Calculated properties

| Formula | Case | Method | Remark | Result |
|---|---|---|---|---|
| a-InGaZnO$_4$ (6.9 OH/nm²) | band of the rock of CH3 bonded to Al (the lower in wavenumber of 2 such; 2 modes per cell) at the reacting site after the step O-H* + AlMe3 → O-AlMe2* + CH4, A$_{cell}$ = 1.2 nm² | PBEsol | not checked against measurements; one small patch, and a learned potential made the glass; the product may have lower forms; rough, from few k-points | integrated IR absorption intensity per cell, summed over both in-plane polarisations 7.5 km/mol |
| α-cristobalite SiO2(101) with 4.9 single silanols per nm² | band of the Si-O stretch of O bonded to B and Si (mixed with the bend of OH bonded to Si; motion of the slab's own bonds; one mode per cell) at the reacting site after the step O-H* + BCl3 → O-BCl2* + HCl, 1.6 nm² cell | rev-vdW-DF2 | not checked against measurements; the product may have lower forms | IR intensity per cell from the dynamic dipole normal to the surface 190 km/mol |
| hydroxylated α-Al2O3(1-102), with 4.1 terminal OH and 4.1 bridging OH per nm² | band of the bend of OH bonded to three Al (mixed with the Al-O stretch of O bonded to three Al and Hf; the 4th highest in wavenumber of 4 such; one mode per cell) at the reacting site after the step O-H* + HfCl4 → O-HfCl3* + HCl, 1.2 nm² cell | rev-vdW-DF2 | not checked against measurements; the product may have lower forms; less sure, as it couples to atoms that were held | IR intensity per cell from the dynamic dipole normal to the surface 3.3 km/mol |
| OH/NH-terminated β-Si$_3$N$_4$(0001) (6.0 OH nm⁻², 6.0 NH nm⁻²) | band of the rock of CH3 bonded to Si (mixed with the torsion of OH bonded to Si; the 3rd highest in wavenumber of 3 such; 3 modes per cell) at the reacting site after the step O-H* + SiMe3(NMe2) → O-SiMe3* + HNMe2, A$_{cell}$ = 1.5 nm² | rev-vdW-DF2 | not checked against measurements; the product may have lower forms; less sure, as it couples to atoms that were held | IR intensity per cell from the dynamic dipole normal to the surface 6.4 km/mol |
| clean (2 × 1) Si(001) surface | band of the rock of SiH2 bonded to two Si (mixed with the wag of H bonded to two Si; motion of the slab's own bonds; one mode per cell) at the reacting site after the step Si2H6(g) → Si2H5* + H* (at the two atoms of one dimer (bare Si and bare Si)), A$_{cell}$ = 2.4 nm² | rev-vdW-DF2 | not checked against measurements; the product may have lower forms | IR intensity per cell from the dynamic dipole normal to the surface 2.1 km/mol |
| hydroxylated ($\bar{1}$11) surface of monoclinic HfO$_2$ with 2.3 terminal OH/nm² and 2.3 bridging OH/nm² | band of the Hf-O stretch of O bonded to Hf and Mo (mixed with the antisymmetric Hf-O stretch of O bonded to three Hf and Mo; Mo-O stretch of O bonded to three Hf and Mo; one mode per cell) at the reacting site before the step O-H* + O-MoO2Cl* → (O)2MoO2* + HCl (earlier: MoO2Cl2 binds at O-H and loses Cl as HCl), A$_{cell}$ = 1.3 nm² | rev-vdW-DF2 | not checked against measurements; other bonds also changed, which the equation doesn't show | IR intensity per cell from the dynamic dipole normal to the surface 7.0 km/mol |
| clean (110) surface of molybdenum | band of the antisymmetric deformation of CH3 bonded to three Mo (the higher in wavenumber of 2 such; one mode per cell) at the reacting site after the step AlMe2(OiPr) → AlMe(OiPr)* + Me*, A$_{cell}$ = 1.1 nm² | PBEsol | not checked against measurements; the product may have lower forms | IR intensity per cell from the dynamic dipole normal to the surface 0.0 km/mol |
| clean (0001) surface of ruthenium | band of the symmetric Ru-F stretch of F bonded to three Ru (2 modes per cell) at the reacting site after the step WF5* → WF4* + F* (earlier: WF6 dissociates at its bond to F), A$_{cell}$ = 1.0 nm² | PBEsol | not checked against measurements; the product may have lower forms | IR intensity per cell from the dynamic dipole normal to the surface 8.0 km/mol |